CuAlF4 (Cmmm, No. 65), at 0.5 GPa | PBE+D3(BJ) | lattice constant a: 6.828 Å | cell parameter along the b axis: 7.369 Å | lattice parameter c: 2.858 Å | crystal density: 3.846 g cm⁻³ | average nearest-neighbor distance: 1.874 Å | shortest Cu–neighbor distance in the first coordination shell: 2.172 Å
HfS2, free-standing 2D crystal | HSE06 | CBM depth below vacuum: 4.9 eV
CoNi4Al5 (P4/mmm, No. 123), +1% uniaxial strain along [100] | r²SCAN | near-Fermi-level density of states (DOS, window half-width ≈ 0.2 eV): 0.449 states/eV per atom
ordered Ge0.1Si0.9 (Imm2, No. 44) | PET-OMat-S (machine-learned potential) | E_form: 0.0 eV per atom
HfZr2CN2 (C2/m, No. 12), -0.5% biaxial strain in the (001) plane | GGA-PBE | near-Fermi-level density of states (DOS, window half-width ≈ 0.4 eV): 0.270 states/eV per atom
Ni4TiPbO8 (F-43m, No. 216) | GGA-PBEsol (remark: not the ground state) | average volume per atom: 11 A^3/atom
zinc blende GeC, +2% biaxial strain in the (001) plane | GLLB-SC | hole effective mass (harmonic mean over directions): 0.347 m₀
NaMnAs (P4/nmm, No. 129) | LDA (remark: doubtful: the gap is so narrow that the bands may be inverted) | electron band mass: 1.53 m₀
InP, +1.5% biaxial strain in the (001) plane | GFN1-xTB (tight binding) | minimum optical phonon frequency ω_min at the Γ point (imaginary modes negative): 325.0 1/cm
Fe3Co2Pt (Imma, No. 74), -0.5% biaxial strain in the (001) plane | GGA-PBE | net magnetization: 2.0 μB/atom
Ta6NbC7 (R-3m, No. 166), at 3 GPa | r²SCAN | relative volume change: -0.878 %
TaSbMo2O11 (R3m, No. 160) | PBE+D3(BJ) | hole effective mass (harmonic mean over directions): 2.485 m₀